Simulation summary

With r2SCAN meta-GGA, we obtain for Pu3PaK4O12 [I4/mmm] a mean electron mass of 3.10 electron masses. With r2SCAN meta-GGA, we obtain for Rb3AgPu2O9 [P-3m1] a mean electron mass of 4.40 electron masses. With r2SCAN meta-GGA, we obtain for LuKGe2O6 [C2/c] a mean electron mass of 0.45 electron masses. With r2SCAN+rVV10, we obtain for C7H11ClN2OS [C2] a mean electron mass of 20.00 electron masses. Calculations on IrHg2K2O6 [C2/m] with r2SCAN meta-GGA yield a mean electron mass of 13.00 electron masses. Calculations on MgBr2·2H2O [C2/m] with r2SCAN+rVV10 yield a mean electron mass of 0.35 electron masses. With r2SCAN+rVV10, we obtain for AgSeS5 [P-1] a mean electron mass of 1.20 electron masses. With HSE06 hybrid DFT, we obtain for Ba4Ir6O19 [I23] a mean electron mass of 8.10 electron masses. Calculations on CsAlPH [P63mc] with r2SCAN meta-GGA yield a mean electron mass of 0.46 electron masses. With r2SCAN+U+rVV10, we obtain for CrF5 [P21] a mean electron mass of 23.00 electron masses. Calculations on Re2NiBa4O12 [R-3m] with r2SCAN+U yield a mean electron mass of 2.50 electron masses. With r2SCAN meta-GGA, we obtain for SnRh2Na2O6 [C2/m] a mean electron mass of 2.20 electron masses.